Calculated properties

Task: estimate the DFT-r2SCAN result for zirconium disilicide (Cmcm) (C49 structure, axes c < a < b, in shear on (010) along [001], other stresses relaxed).
Answer: length of the most stretched Zr–Si bond at 15.8% shear strain 3.139 Å, length of the most stretched Zr–Si bond at 17.5% shear strain 3.231 Å, length of the most stretched Zr–Si bond at 19.2% shear strain 3.352 Å and length of the most stretched Zr–Si bond at 21% shear strain 3.492 Å